[r²SCAN] orthorhombic Ni6O16Sr4W (Fmm2, No. 42): magnetic moment per atom = 0.0 μ_B/atom
[PBE+U] orthorhombic Fe9Mn3O16 (Pmm2, No. 25): magnetic moment per atom = 0.0 μ_B/atom